{"formula": "MoWSeTe2S", "sg": "P3m1", "xc": "GGA-PBE", "remark": "doubtful: it includes the strain energy of another functional's geometry", "mixing energy relative to WMoSeTe3 and WMoSeS3 in the P3m1 structure [meV per atom]": 37.84}